Simulation summary

Task: estimate the r²SCAN result for CdAl4As4S (space group R3m) (+0.75% biaxial strain in the (0001) plane) (remark: without LO-TO splitting).
Answer: top optical phonon 456 cm⁻¹

Q: What does MACE-MPA-0 (machine-learned potential) give for A15 Nb3Sn (space group Pm-3n) (+1% uniaxial strain along [111]) (remark: without LO-TO splitting)?
A: The top optical phonon is 145 cm⁻¹.

Q: What does PET-OMAD-S (machine-learned potential) give for Ta2PdSb3 (space group #115) (remark: without LO-TO splitting)?
A: The top optical phonon is 211 cm⁻¹.

Q: What does PBEsol give for Y4NbV3Si4 (space group #121) (remark: without LO-TO splitting)?
A: The top optical phonon is 361 cm⁻¹.

Q: What does PBEsol give for Rb2Na2HfS4 (space group C222) (remark: without LO-TO splitting)?
A: The top optical phonon is 368 cm⁻¹.

Q: What does LDA give for SnWS2Se2 (space group #187) (remark: without LO-TO splitting)?
A: The top optical phonon is 364 cm⁻¹.

Task: estimate the PBEsol result for L12 Au3Cu (+1% biaxial strain in the (110) plane) (remark: without LO-TO splitting).
Answer: top optical phonon 169 cm⁻¹

Q: What does PBEsol+D3(BJ)+SOC give for RbCsMgBrCl3 (space group #107) (+3% biaxial strain in the (001) plane, other dimensions held) (remark: without LO-TO splitting)?
A: The top optical phonon is 280 cm⁻¹.

Q: What does PBEsol give for Rb2HgGeSe4 (space group #121) (remark: without LO-TO splitting)?
A: The top optical phonon is 264 cm⁻¹.

Q: What does PBEsol give for Cu2CdSnSTe3 (space group #8) (at 0.5 GPa) (remark: without LO-TO splitting)?
A: The top optical phonon is 292 cm⁻¹.

Q: What does Stillinger-Weber (force field) give for Cd3HgS2Se2 (space group R3m) (+1% biaxial strain in the (10-10) plane) (remark: without LO-TO splitting)?
A: The top optical phonon is 354 cm⁻¹.

Q: What does r²SCAN give for AgZnPO4 (space group #82) (-1.6% biaxial strain in the (001) plane) (remark: without LO-TO splitting)?
A: The top optical phonon is 1022 cm⁻¹.

Task: estimate the r²SCAN result for Y3Te2Se (space group #164) (remark: without LO-TO splitting).
Answer: top optical phonon 199 cm⁻¹

Q: What does PBEsol give for Mg2CdHgS2Se2 (space group #25) (+3% biaxial strain in the (010) plane) (remark: without LO-TO splitting)?
A: The top optical phonon is 304 cm⁻¹.

Task: estimate the PBEsol result for Ir2B3 (space group P63/mmc) (remark: without LO-TO splitting).
Answer: top optical phonon 671 cm⁻¹

Task: estimate the HSE12 result for IrRh2Zn (space group #65) (remark: without LO-TO splitting).
Answer: top optical phonon 247 cm⁻¹